According to LDA (VWN), 2H-NbS2 (P63/mmc) (remark: doubtful: it includes the strain energy of another functional's geometry) has a relative energy vs. the R3m polymorph of 4.36 meV atom⁻¹.
According to revTPSS, indium nitride (InN) (remark: doubtful: it includes the strain energy of another functional's geometry) has a relative energy vs. the R3m polymorph of -7.62 meV atom⁻¹.